Formula	Symmetry	System	Functional	Remark	Result
ordered WS<sub>1.25</sub>Se<sub>0.75</sub>	Pm	(001) in-plane biaxial strain of +0.5%	PET-OMAD-S+D3(BJ) (machine-learned potential)	-	energy relative to the unstrained structure 0.794 meV per atom; average of the two in-plane principal stresses (tension taken as positive) 1.446 GPa
CsCl-type LiAg	Pm-3m	-	r²SCAN	-	near-Fermi-level density of states (DOS, window half-width ≈ 0.2 eV) 0.272 states/eV per atom; Voigt–Reuss–Hill shear modulus 13.90 GPa; E<sub>Hill</sub> 37.89 GPa; C11 50.48 GPa; C12 43.74 GPa; C44 31.98 GPa
TiSSe	-	free-standing 2D crystal, biaxially strained in plane by +1.2%	GFN1-xTB (tight binding)	doubtful: the gap is so narrow that the bands may be crossed or inverted	calculated smallest valence-to-conduction band gap at the same k-point 0.132 eV
CdMnS<sub>2</sub>	P3m1	-	PET-OMat-S (machine-learned potential)	not the ground state	frequency of the lowest Γ-point optical mode (negative values denote imaginary frequencies) 49.60 1/cm